Computed values

transition-state theory on r2SCAN+rVV10 gives the etch step (*Si)2(*SiBr)SiBr + Br2(g) → (*Si)2SiBr2 + *SiBr2 (Br2 breaking the Si-Si dimer bond) on (2×1) Si(100) with Br on every dimer atom, one each (1.18 nm² supercell) (remark: this method missed its lab check on barriers; a lower path may exist) a lg(r/s⁻¹) per free surface site at 25 °C, starting from the gas at a pressure of 1 Torr of -11.3, a lg(r/s⁻¹) per free surface site at 250 °C, starting from the gas at a pressure of 1 Torr of -5.6, a lg(r/s⁻¹) per free surface site at 600 °C, starting from the gas at a pressure of 1 Torr of -2.5, a log10 of the first-order rate constant in s⁻¹ for reaction of the adsorbed reactant at 25 °C of -4.6, a log10 of the first-order rate constant in s⁻¹ for reaction of the adsorbed reactant at 250 °C of 2.5 and a log10 of the first-order rate constant in s⁻¹ for reaction of the adsorbed reactant at 600 °C of 6.3.